In experiments on Ti2O3 (R-3c), the formation enthalpy is -3.1541 eV/atom (298 K).
Task: estimate the r²SCAN result for corundum-type dititanium trioxide (R-3c).
Answer: formation energy per atom -3.2 eV/atom

Q: What does SevenNet-l3i5 (machine-learned potential) give for Ta3Te (Pm-3n)?
A: The formation energy per atom is 0.0 eV/atom.

Task: estimate the PBEsol+D3(BJ) result for Na3H2F (P-3m1) (remark: doubtful: it includes the strain energy of another functional's geometry).
Answer: formation energy per atom -1.1 eV/atom

Task: estimate the r²SCAN result for Zn3CdAs4P4 (P1).
Answer: formation energy per atom -0.2 eV/atom

Q: What does LAK give for KLiMg2Bi2 (P4mm)?
A: The formation energy per atom is -0.4 eV/atom.

Task: estimate the BEEF-vdW result for CoPt5Fe2 (I4/mmm).
Answer: formation energy per atom -0.2 eV/atom

Task: estimate the PBEsol result for Mg2SeTe (P4/mmm).
Answer: formation energy per atom -1.0 eV/atom

Task: estimate the r²SCAN result for BaZn4GeSi2 (P4/mmm).
Answer: formation energy per atom -0.2 eV/atom

Task: estimate the r²SCAN result for Na2BeGeSe3S (P1).
Answer: formation energy per atom -0.9 eV/atom

Task: estimate the r²SCAN result for HfZrAuZn (P4mm).
Answer: formation energy per atom -0.4 eV/atom

Q: What does PBEsol give for Ag2HfP2 (P-3m1)?
A: The formation energy per atom is -0.4 eV/atom.

Q: What does PBEsol give for SrCuPtSn2 (I-4m2)?
A: The formation energy per atom is -0.5 eV/atom.